Computed values

According to PBEsol on HSE06 geometries, the vacancy–fluorine complex (V$_{Y}$–F$_{O}$) in cubic yttrium oxide (charge -1, spin 1/2, on the Y site with 6 O at a mean 2.28 Å, about C1 symmetry, nucleus: F with 3 Y at 2.26 to 2.41 Å, part of the defect, 5.05 Å from the atom with the most spin) (remark: this charge is never the stable one) has a Voronoi atomic spin population ρ of 0.000 electrons.

At the PBEsol on HSE06 geometries level, Y on Sn's site in rutile SnO2 in P42/mnm (charge +1, spin 1, about C2v symmetry, nucleus: Y with 6 O at 2.12 to 2.40 Å, part of the defect, 2.4 Å from the atom with the most spin) (remark: not a gapped ground state in this method) shows a Voronoi atomic spin population ρ of -0.010 electrons.

At the DD-PBE0 on HSE06 geometries level, titanium-site chromium (Cr$_{Ti}$) in anatase titanium dioxide in No. 141 (charge 0, spin 1, about C2v symmetry, nucleus: Cr with 6 O at 1.77 to 2.06 Å, part of the defect and with the most spin) shows a Voronoi atomic spin population ρ of 1.960 electrons.

According to PBEsol on HSE06 geometries, zirconium-site rhodium (Rh$_{Zr}$) in monoclinic zirconia (charge +2, spin 3/2, about C1 symmetry, nucleus: Zr with 7 O at 2.03 to 2.29 Å, 3.8 Å from the atom with the most spin) (remark: a lower, rearranged state exists) has a Voronoi atomic spin population ρ of -0.008 electrons.

According to HSE06, the yttrium–indium complex (Y$_{Hf}$–In$_{Hf}$) in monoclinic hafnium oxide in No. 14 (charge -1, spin 1/2, about C1 symmetry, nucleus: Hf with 7 O at 2.06 to 2.16 Å, 2.1 Å from the atom with the most spin) (remark: this charge is never the stable one) has a Voronoi atomic spin population ρ of -0.017 electrons, a s-orbital spin population in the atom's PAW sphere of -0.001 electrons, an atomic p spin population ρ$_p$ (PAW sphere) of -0.001 electrons and a d-orbital spin population in the atom's PAW sphere of -0.017 electrons.

At the HSE06 level, aluminum-site hafnium (Hf$_{Al}$) in θ-alumina in No. 12 (charge 0, spin 1/2, on the Al site with 6 O at a mean 1.93 Å, about Cs symmetry, nucleus: Hf with 6 O at 2.04 to 2.25 Å, part of the defect and with the most spin) shows a Voronoi atomic spin population ρ of 0.432 electrons, a s-orbital spin population in the atom's PAW sphere of 0.009 electrons, an atomic p spin population ρ$_p$ (PAW sphere) of 0.006 electrons and a d-orbital spin population in the atom's PAW sphere of 0.342 electrons.

At the PBEsol on HSE06 geometries level, the oxygen–oxygen complex (O$_{P}$–O$_{P}$) in InP (indium phosphide) (charge +1, spin 1/2, about Cs symmetry, nucleus: In with 1 O at 2.43 Å and 2 P at 2.62 Å, with the most spin) (remark: this charge is never the stable one) shows a Voronoi atomic spin population ρ of 0.275 electrons.

According to r2SCAN on HSE06 geometries, the tin–platinum complex (Sn$_{Si}$–Pt$_{Si}$) in Si (silicon) (charge -1, spin 1/2, about C1 symmetry, nucleus: Si with 4 Si at 2.35 to 2.37 Å, 3.86 Å from the atom with the most spin) (remark: sensitive to the k-mesh) has a Voronoi atomic spin population ρ of 0.035 electrons.

According to r2SCAN on HSE06 geometries, a substitutional cadmium dopant (Cd$_{C}$) in cubic diamond (carbon) (charge 0, spin 1, about C3v symmetry, nucleus: C with 3 C at 1.49 Å and 1 Cd at 1.89 Å, 3.15 Å from the atom with the most spin) has a Voronoi atomic spin population ρ of 0.001 electrons.

According to HSE06, the sulfur–aluminum complex (S$_{O}$–Al$_{Si}$) in alpha-quartz silica (charge +2, spin 1/2, about C1 symmetry, nucleus: S with 1 O at 1.58 Å and 1 Si at 2.35 Å, part of the defect and with the most spin) has a Voronoi atomic spin population ρ of 0.727 electrons, a s-orbital spin population in the atom's PAW sphere of 0.018 electrons, an atomic p spin population ρ$_p$ (PAW sphere) of 0.466 electrons and a d-orbital spin population in the atom's PAW sphere of 0.006 electrons.

According to HSE06, S on P's site next to S on P's site in zinc-blende GaP in F-43m (charge +1, spin 1/2, about C2v symmetry, nucleus: P with 4 Ga at 2.32 to 2.36 Å, 6.0 Å from the atom with the most spin, mean of 2 alike) (remark: this charge is never the stable one) has a Voronoi atomic spin population ρ of 0.016 electrons, a s-orbital spin population in the atom's PAW sphere of 0.003 electrons, an atomic p spin population ρ$_p$ (PAW sphere) of 0.003 electrons and a d-orbital spin population in the atom's PAW sphere of 0.001 electrons.

At the HSE06 level, Sc on Ga's site next to a vacancy of Ga in wurtzite GaN in P63mc (charge 0, spin 3/2, about Cs symmetry, nucleus: Sc with 4 N at 1.99 to 2.11 Å, part of the defect, 4.63 Å from the atom with the most spin) shows a Voronoi atomic spin population ρ of -0.004 electrons, an atomic p spin population ρ$_p$ (PAW sphere) of 0.001 electrons and a d-orbital spin population in the atom's PAW sphere of -0.003 electrons.

At the r2SCAN on HSE06 geometries level, Ag on Hf's site in HfZrO4 in Pc (polar orthorhombic phase, Hf and Zr in alternate (001) planes, charge 0, spin 1/2, about C1 symmetry, nucleus: Ag with 5 O at 1.99 to 2.53 Å, part of the defect, 2.53 Å from the atom with the most spin) shows a Voronoi atomic spin population ρ of 0.066 electrons.

At the HSE06 level, the vacancy–hafnium complex (V$_{La}$–Hf$_{La}$) in hexagonal lanthanum oxide in No. 164 (charge +1, spin 1/2, about C1 symmetry, nucleus: La with 7 O at 2.28 to 2.80 Å, 4.0 Å from the atom with the most spin) (remark: a lower, rearranged state exists) shows a Voronoi atomic spin population ρ of -0.001 electrons and a d-orbital spin population in the atom's PAW sphere of -0.001 electrons.

At the HSE06 level, the magnesium–magnesium complex (Mg$_{Si}$–Mg$_{Si}$) in 4H-silicon carbide (4H polytype, charge +1, spin 5/2, on the hexagonal site of Si and the quasi-cubic site of Si, about Cs symmetry, nucleus: Si with 4 C at 1.84 to 1.88 Å, 3.89 Å from the atom with the most spin, mean of 2 alike) shows a Voronoi atomic spin population ρ of 0.008 electrons, a s-orbital spin population in the atom's PAW sphere of -0.006 electrons, an atomic p spin population ρ$_p$ (PAW sphere) of -0.008 electrons and a d-orbital spin population in the atom's PAW sphere of 0.018 electrons.

At the PBEsol on HSE06 geometries level, silicon-site cadmium (Cd$_{Si}$) in zinc-blende Si$_{0.5}$Ge$_{0.5}$ (an ordered alloy, charge 0, spin 1, about C3v symmetry, nucleus: Si with 4 Ge at 2.37 to 2.41 Å, 4.79 Å from the atom with the most spin, mean of 3 alike) (remark: the ground state is unsure; probably depends on the cell's size) shows a Voronoi atomic spin population ρ of 0.015 electrons.

At the DD-PBE0 on HSE06 geometries level, the nitrogen–yttrium complex (N$_{i}$–Y$_{Al}$) in AlN (aluminum nitride) (charge +2, spin 1/2, about C1 symmetry, nucleus: Y with 6 N at 2.11 to 3.10 Å, part of the defect, 2.35 Å from the atom with the most spin) shows a Voronoi atomic spin population ρ of 0.008 electrons.

At the DD-PBE0 on HSE06 geometries level, the titanium–nitrogen complex (Ti$_{Mg}$–N$_{O}$) in MgO (magnesium oxide) (charge +2, spin 1/2, about C2v symmetry, nucleus: Ti with 5 O at 1.98 to 2.01 Å and 1 N at 2.00 Å, part of the defect, 2.0 Å from the atom with the most spin) shows a Voronoi atomic spin population ρ of -0.020 electrons.

At the r2SCAN on HSE06 geometries level, a boron antisite on the nitrogen site (B$_{N}$) in cubic boron nitride (charge +1, spin 1/2, about Cs symmetry, nucleus: B with 3 B at 1.60 to 1.73 Å, part of the defect and with the most spin) (remark: the ground state is unsure) shows a Voronoi atomic spin population ρ of 0.347 electrons.

At the r2SCAN on HSE06 geometries level, the vacancy–fluorine complex (V$_{O}$–F$_{O}$) in zircon (ZrSiO$_4$) (charge -2, spin 1/2, about Cs symmetry, nucleus: Si with 2 O at 1.73 Å and 1 Zr at 2.52 Å, 2.52 Å from the atom with the most spin) shows a Voronoi atomic spin population ρ of 0.186 electrons.

At the r2SCAN on HSE06 geometries level, the vacancy–tellurium complex (V$_{Ga}$–Te$_{As}$) in GaAs (gallium arsenide) (charge 0, spin 1, about C3v symmetry, nucleus: Ga with 4 As at 2.44 to 2.47 Å, 2.44 Å from the atom with the most spin, mean of 3 alike) (remark: the ground state is unsure; probably depends on the cell's size) shows a Voronoi atomic spin population ρ of 0.006 electrons.

At the PBEsol on HSE06 geometries level, Os on Si's site in β-Si3N4 in P63/m (charge +2, spin 1, about Cs symmetry, nucleus: Si with 4 N at 1.70 to 1.78 Å, 2.96 Å from the atom with the most spin) (remark: the ground state is unsure) shows a Voronoi atomic spin population ρ of 0.012 electrons.

According to HSE06, Ni on Si's site in Si2N2O in Cmc21 (charge +1, spin 5/2, about C1 symmetry, nucleus: Si with 1 O at 1.61 Å and 3 N at 1.71 to 1.75 Å, 3.04 Å from the atom with the most spin, mean of 2 alike) has a Voronoi atomic spin population ρ of 0.006 electrons, a s-orbital spin population in the atom's PAW sphere of -0.003 electrons, an atomic p spin population ρ$_p$ (PAW sphere) of -0.006 electrons and a d-orbital spin population in the atom's PAW sphere of 0.006 electrons.

At the r2SCAN on HSE06 geometries level, the vacancy–nitrogen complex (V$_{In}$–N$_{O}$) in bixbyite indium oxide in No. 206 (charge 0, spin 1, on the In site with 6 O at a mean 2.19 Å, about C1 symmetry, nucleus: O with 4 In at 2.17 to 2.22 Å, 2.91 Å from the atom with the most spin) shows a Voronoi atomic spin population ρ of 0.031 electrons.

According to PBEsol on HSE06 geometries, the silicon–aluminum complex (Si$_{Hf}$–Al$_{Si}$) in hafnon (hafnium silicate) (charge -2, spin 1/2, about C1 symmetry, nucleus: Si with 3 O at 1.67 to 1.77 Å, part of the defect and with the most spin) has a Voronoi atomic spin population ρ of 0.587 electrons.

At the PBEsol on HSE06 geometries level, a substitutional yttrium dopant (Y$_{Ge}$) in Ge (germanium) (at the measured lattice, charge 0, spin 1/2, about C3v symmetry, nucleus: Ge with 3 Ge at 2.41 to 2.61 Å and 1 Y at 2.69 Å, 3.51 Å from the atom with the most spin, mean of 3 alike) (remark: this charge is never the stable one; probably depends on the cell's size; sensitive to the k-mesh) shows a Voronoi atomic spin population ρ of 0.042 electrons.